{"formula": "InGaScAlO6", "sg": "Cm", "xc": "AM05", "remark": "doubtful: it includes the strain energy of another functional's geometry", "ΔE_mix vs. Cm InGaAl₂O₆ and Cm InGaSc₂O₆ [meV per atom]": 57.39}